Calculations on trigonal Se [P3121] (+1.5% uniaxial strain along [11-20]) with vdW-DF2 yield a frequency of the lowest Γ-point optical mode (negative values denote imaginary frequencies) of 95.17 1/cm.